First-principles data

Formula	Symmetry	Case	Method	Remark	Result
BeMg3Te4	#8	-	PBEsol	-	average high-frequency dielectric constant 6.154; long-wavelength index of refraction (isotropic average) 2.481
K2AuAs	#63	-	AK13	-	average high-frequency dielectric constant 5.071; long-wavelength index of refraction (isotropic average) 2.252
CsAuTeSe2	#15	-	PBEsol	doubtful	average high-frequency dielectric constant 9.818; long-wavelength index of refraction (isotropic average) 3.133
YBiO4	I41/amd	-	LDA	doubtful	average high-frequency dielectric constant 5.586; long-wavelength index of refraction (isotropic average) 2.363
Ir2SbAsSe2	#4	-2.25% strain along [001], no Poisson relaxation	r2SCAN+D3(BJ)-ATM	-	average high-frequency dielectric constant 15.52; long-wavelength index of refraction (isotropic average) 3.939
SnPbSi2O8	#65	-	PBEsol	doubtful	average high-frequency dielectric constant 4.956; long-wavelength index of refraction (isotropic average) 2.226
AgAlSnTeS3	#1	-	PBEsol	doubtful	average high-frequency dielectric constant 8.265; long-wavelength index of refraction (isotropic average) 2.875
Mg2Zn4Se3S2Te	P1	-	SOGGA	-	average high-frequency dielectric constant 6.314; long-wavelength index of refraction (isotropic average) 2.513
Na2CdGeSe3S	#8	-	PBEsol	-	average high-frequency dielectric constant 6.697; long-wavelength index of refraction (isotropic average) 2.588
AlTaO4	#12	cell parameters taken from GaTaO4	r2SCAN+D3(BJ)	-	average high-frequency dielectric constant 3.647; long-wavelength index of refraction (isotropic average) 1.910
CuAuAl2S4	#82	-	PBEsol	doubtful	average high-frequency dielectric constant 7.448; long-wavelength index of refraction (isotropic average) 2.729
Na3TaSe2S2	#42	-	r2SCAN	-	average high-frequency dielectric constant 3.447; long-wavelength index of refraction (isotropic average) 1.857
GeAl2O4	Ama2	-	r2SCAN	-	average high-frequency dielectric constant 3.114; long-wavelength index of refraction (isotropic average) 1.765
CsRbAu2H6	#119	-	r2SCAN	-	average high-frequency dielectric constant 4.162; long-wavelength index of refraction (isotropic average) 2.040; birefringence (n_e − n_o) -0.132
Cs4OBrI	I4mm	-	PBEsol	doubtful	average high-frequency dielectric constant 3.037; long-wavelength index of refraction (isotropic average) 1.743
InAlSe3	#9	-	r2SCAN	-	average high-frequency dielectric constant 6.162; long-wavelength index of refraction (isotropic average) 2.482
Al3PAsSb	#8	-	PBEsol	doubtful	average high-frequency dielectric constant 10.16; long-wavelength index of refraction (isotropic average) 3.187
Cs3InCl6	#148	-	BLYP	-	average high-frequency dielectric constant 2.487; long-wavelength index of refraction (isotropic average) 1.577; birefringence (n_e − n_o) 0.006
MgHgS2	#115	-	PBEsol	doubtful	average high-frequency dielectric constant 6.443; average lattice thermal conductivity at 300 K 3.066 W/(m K); κ_ph(300 K) perpendicular to the c axis 3.625 W/(m K); phonon thermal conductivity along the c-axis at 300 K 1.947 W/(m K); κ_l,avg (300 K, no isotope scattering) 3.104 W/(m K); long-wavelength index of refraction (isotropic average) 2.538
RbMgCl3	Pm-3m	-1% biaxial strain in the (110) plane	AK13	-	average high-frequency dielectric constant 2.398; long-wavelength index of refraction (isotropic average) 1.549
Tl3NbO4	Imm2	at 2 GPa	GAM	-	average high-frequency dielectric constant 5.320; long-wavelength index of refraction (isotropic average) 2.307
cubic double perovskite Ba2LuBiO6	-	-	PBEsol	-	average high-frequency dielectric constant 5.145; long-wavelength index of refraction (isotropic average) 2.268; birefringence (n_e − n_o) 0.000
K2PbSeTe	#11	-	PBEsol	-	average high-frequency dielectric constant 5.702; long-wavelength index of refraction (isotropic average) 2.388
La3Au3Bi2SbH3	#146	-	PBEsol	doubtful	average high-frequency dielectric constant 29.38; long-wavelength index of refraction (isotropic average) 5.421